Formula	Symmetry	Method	Remark	Energy of mixing from UPdAu4 and UPtAu4 in the F-43m structure [meV/atom]
Au16PtPd3U4	P-43m	DFT (PBEsol)	doubtful: the cell and its end members may not have kept one structure	-37.57